When SnGaInZnN₄ [No. 6] is calculated with DFT-HSE06 (remark: doubtful: it includes the strain energy of another functional's geometry), the mixing enthalpy with respect to Pmm2 ZnGa₂SnN₄ and Pmm2 ZnIn₂SnN₄ is 6.703 meV atom⁻¹.